Calculated properties

clean tungsten (110) versus OH-terminated amorphous SiO2 (4.1 OH/nm²), initial uptake of HfCl4 after the inhibitor bis(dimethylamino)dimethylsilane (100 Pa; a full layer wherever it stays), P_prec = 10 Pa
functional: transition-state theory on r2SCAN+rVV10 (no better than guessing on published processes)
remark: this method missed its lab check on sticking probabilities; first steps on ideal surfaces, not a film's selectivity; one patch of a glass that a learned potential made; the limits are for a further step that takes 1 s or no time; the slab has a lower form; this approach missed its lab check on selectivity; uptake on SiO2 is rough; uptake on W(110) is rough
lower bound on the orders of magnitude by which uptake is faster on W(110) than on SiO2 at 250 °C: -6.0
lower bound on the orders of magnitude by which uptake is faster on W(110) than on SiO2 at 350 °C: -7.4
orders of magnitude by which uptake on W(110) is faster than on SiO2 at 250 °C, upper limit: -2.8
orders of magnitude by which uptake on W(110) is faster than on SiO2 at 350 °C, upper limit: -2.6